DFT results

## the aqueous cleavage of the Si-O bond of Si(OSiH3)F2-OSiH3 (a cluster model of SiO2) by HF, 3 further explicit waters, etchant at 1 mol/L, associative path
PBE0-D3(BJ)/SMD//B3LYP-D4 results
remark: this method missed its lab check
G(reactant complex) − G(separated reactants) at 25 °C: 27.1 kJ/mol
free energy of activation from the separated reactants to the first transition state at 25 °C (Si–F bond formation with 2 hydrogen transfers): 46.0 kJ/mol
ΔG(INT1, adduct) at 25 °C relative to separated reactants: 24.1 kJ/mol
second-intermediate free energy referenced to the free reactants (adduct, 25 °C): 39.0 kJ/mol
ΔG(separated reactants → Si-O cleavage TS3) at 25 °C: 50.4 kJ/mol
ΔG of the product complex vs. separated reactants (25 °C): 29.7 kJ/mol

## the aqueous cleavage of the Si-O bond of Si(NHSiH3)(OSiH3)(OH)-OSiH3 (a cluster model of silicon oxynitride) by F⁻, 3 further explicit waters, etchant at 1 mol/L, associative path
PBE0-D3(BJ)/SMD//B3LYP-D4 results
remark: this method missed its lab check
G(reactant complex) − G(separated reactants) at 25 °C: 21.5 kJ/mol
activation free energy from the separated reactants to the first transition state (Si–F bond formation) at 25 °C: 44.5 kJ/mol
Gibbs free energy of the intermediate (adduct) relative to the separated reactants at 25 °C: 29.7 kJ/mol
relative free energy of TS2 at 25 °C (Si-O cleavage, separated reactants taken as zero): 70.3 kJ/mol
ΔG of the product complex vs. separated reactants (25 °C): 29.9 kJ/mol

## aqueous cleavage of the Si-Si bond of SiH3-SiH3 (a cluster model of silicon) by water, extra explicit H2O: 3, medium: pure water, mechanism: direct with no adduct
DLPNO-CCSD(T)/CBS//B3LYP-D4 plus ωB97M-V/SMD solvation results
remark: this method missed its lab check
G(reactant complex) − G(separated reactants) at 25 °C: 19.9 kJ/mol
Gibbs energy of the first transition state relative to the separated reactants (Si-O forms, Si-Si breaks and 2 H transfers, 25 °C): 149.2 kJ/mol
ΔG of the intermediate vs. separated reactants (bond broken, new group bound to the center, 25 °C): 120.5 kJ/mol
ΔG of the product complex vs. separated reactants (25 °C): -50.8 kJ/mol

## GeH2(OH)-GeH3 + H2O2 reaction in water (Ge–Ge bond oxidation, Ge cluster model), 3 additional explicit water molecules, 1 M etchant, stepwise oxidation
ωB97M-V/SMD//B3LYP-D4 results
remark: this method missed its lab check
G(reactant complex) − G(separated reactants) at 25 °C: 20.9 kJ/mol
Gibbs free energy of the intermediate (adduct) relative to the separated reactants at 25 °C: 97.4 kJ/mol
Gibbs free energy of TS2 (Ge–O bond formation, Ge–Ge and O–O bond cleavage) relative to the separated reactants at 25 °C: 148.3 kJ/mol
ΔG of the product complex vs. separated reactants (25 °C): -353.6 kJ/mol

## the aqueous cleavage of the In-N bond of In(OH)2(H2O)-NHIn(OH)2(H2O) (a cluster model of InN) by HCl, 3 further explicit waters, etchant at 1 mol/L, its parts already together, a path on which the metal first binds the new group
LC-ωPBE-D3(BJ)/SMD//B3LYP-D4 results
remark: this method missed its lab check; includes the metal's uptake of water; the metal may hold too few waters; forms with a further bridge, which can be much lower, were left out
G(reactant complex) − G(separated reactants) at 25 °C: -77.5 kJ/mol
ΔG(separated reactants → intermediate) at 25 °C, with the bond still intact and a new ligand other than water on the metal: -94.4 kJ/mol
relative free energy of TS2 at 25 °C (In-N cleavage, separated reactants taken as zero): -34.3 kJ/mol
ΔG of the product complex vs. separated reactants (25 °C): -90.5 kJ/mol

## aqueous-phase Si–H scission of Si(OH)3-H by HF, 3 added explicit waters, c(etchant) = 1 mol/L, along the associative path
PBE0-D3(BJ)/SMD//B3LYP-D4 results
remark: this method missed its lab check
G(reactant complex) − G(separated reactants) at 25 °C: 10.6 kJ/mol
free energy of activation from the separated reactants to the first transition state at 25 °C (Si–F bond formation with 2 hydrogen transfers): 48.9 kJ/mol
Gibbs free energy of the intermediate (adduct) relative to the separated reactants at 25 °C: 47.8 kJ/mol
ΔG_TS2 (Si-H breaking + H transfer, T = 25 °C, relative to the free reactants): 65.7 kJ/mol
ΔG of the product complex vs. separated reactants (25 °C): -83.4 kJ/mol

## Ge-N cleavage by F⁻(aq) in Ge(OH)3-NHGe(OH)3 (oxidized Ge nitride surface, cluster model), 3 added explicit waters, c(etchant) = 1 mol/L, along the associative path
r2SCAN-D4/SMD//B3LYP-D4 results
remark: this method missed its lab check
G(reactant complex) − G(separated reactants) at 25 °C: -1.3 kJ/mol
activation free energy from the separated reactants to the first transition state (Ge–F bond formation) at 25 °C: 8.3 kJ/mol
ΔG(INT1, adduct) at 25 °C relative to separated reactants: -8.3 kJ/mol
ΔG of TS2 vs. separated reactants (H transfer, 25 °C): 28.1 kJ/mol
second-intermediate free energy referenced to the free reactants (adduct, 25 °C): -3.6 kJ/mol
ΔG(separated reactants → adduct IM3) at 25 °C: 5.9 kJ/mol

## water-induced Ge–O bond scission in aqueous GeCl2(OH)-OGeH3 (a molecular model of GeO2), 3 additional explicit water molecules, pure water, associative mechanism
r2SCAN-D4/SMD//B3LYP-D4 results
remark: this method missed its lab check
G(reactant complex) − G(separated reactants) at 25 °C: 11.1 kJ/mol
activation free energy from the separated reactants to the first transition state (Ge–O bond formation) at 25 °C: 27.7 kJ/mol
ΔG(INT1, adduct) at 25 °C relative to separated reactants: 8.2 kJ/mol
ΔG of TS2 vs. separated reactants (H transfer, 25 °C): 12.6 kJ/mol
second-intermediate free energy referenced to the free reactants (adduct, 25 °C): 14.2 kJ/mol
ΔG(separated reactants → adduct IM3) at 25 °C: 12.4 kJ/mol